Calculations on MgCdZn3O5 (space group R3m, #160) with BEEF-vdW yield a calculated electronic band gap of 0.6 eV.
Calculations on WF3 (space group C2/m) (+2.4% biaxial strain in the (001) plane) with HISS yield a calculated electronic band gap of 1.3 eV.
With B1WC, we obtain for 2H-SiC (space group P63mc) a calculated electronic band gap of 3.2 eV. In the lab, SiC (P63mc) shows a band gap of 3.2 eV (2H).
With r2SCAN, we obtain for RbLi2BiBr3Cl3 (space group P1, #1) (-0.5% biaxial strain in the (100) plane) a calculated electronic band gap of 4.0 eV.